Calculated properties

Crystal	Symmetry	System	Method	Remark	Result
α-cristobalite SiO2(101) with 4.9 Si-CH3 per nm²	-	band of the symmetric C-H stretch of CH3 bonded to Si (8 modes per cell), supercell cross-section 1.6 nm²	GGA-PBEsol	not checked against measurements	infrared intensity per cell for polarization perpendicular to the surface 4.9 km/mol
m-ZrO<sub>2</sub> (-111) slab in vacuum (P21/c, 3 cation layers)	-	4 O replaced by 2 F apiece on each surface per 44 Å² cell	r2SCAN+rVV10	not checked against measurements	γ<sub>surf</sub> (mean of both faces, relative to the crystal and free HF and H2O at 0 K) -1.2 J m⁻²; total energy referenced to the monoclinic (P21/c) bulk crystal and isolated HF and H<sub>2</sub>O at T = 0 K -541.1 meV per cation; formation energy of the F-substituted slab from the clean slab and HF with loss of H<sub>2</sub>O, per O replaced by 2 F (negative if favourable) -1.753 eV; unsigned vacuum potential jump ΔV<sub>vac</sub> between opposite faces 0.00 eV; IP − IP_bare (each from the bulk valence band edge and averaged over both faces) 2.53 eV
reaction Ta(N(CH3)2)5* → Ta(N(CH3)2)4* + N(CH3)2* on N-terminated ε-TaN(10-11)	-	-	harmonic transition-state theory on rev-vdW-DF2	this method missed its lab check on barriers; no saddle, as the path falls straight to the products	common logarithm of the rate constant of the back reaction in s⁻¹ per site, at 300 °C and unit coverages -9.3; log10 of the reactive sticking coefficient at 300 °C 0.0
amorphous hydrogenated silicon with 10 at.% hydrogen content (simulated as H<sub>12</sub>Si<sub>108</sub>)	-	one H2 molecule, energetically preferred site in one glass model, centered 2.7 Å from the nearest atom of the unperturbed network, closest approach H–H at 2.37 Å	PBE0-D3(BJ) on r2SCAN+rVV10 geometries	not checked against measurements; a learned potential made the glass	E<sub>sol</sub> (vs. free gas, < 0 if bound) -0.16 eV
lone sodium atom on a free-standing one-layer 1H-WS<sub>2</sub> membrane with a top-side S vacancy dimer	-	adatom site after deposition from below	r2SCAN+rVV10	-	q<sub>Bader</sub>(Na) 0.90 e; Hirshfeld moment on Na 0.00 μB; total magnetic moment 1 μB; distance of closest approach between Na and S atoms 2.74 Å
*CH<sub>2</sub>CHCCH → *CH<sub>2</sub>CHCC + *H on the Al/Rh-terminated RhAl(110) facet	-	-	RPBE//rev-vdW-DF2	-	activation energy from the adsorbed reactant 0.98 eV; E<sub>a</sub>,app (from the gas-phase reactant) -0.21 eV
Lu<sub>6</sub>Ni<sub>2</sub>Sn	Immm	r2SCAN-optimized geometry with lattice parameters a < b < c	r2SCAN + SOC	-	Fermi velocity averaged over the Fermi surface 1.88 ×10⁵ m/s
4H-SiC	P63mc	Se on C's site, 4H polytype, hexagonal (h) C site, neutral, 1e20 defects/cm³, 300 K, relaxation-time approximation	PBEsol (partly with r2SCAN force constants) + T-matrix and Boltzmann transport	the same calculation in r2SCAN missed its lab check; from a small supercell, whose images affect the defect strongly	phonon frequency at 50% cumulative lattice thermal conductivity 2.3 THz; MFP below which phonons contribute 50% of the lattice thermal conductivity 1500 nm